Computed values

When TlErIn2Br6 in R3, No. 146 is calculated with r²SCAN+rVV10 (remark: 4f levels left out), the theoretical band gap is 3.10 eV.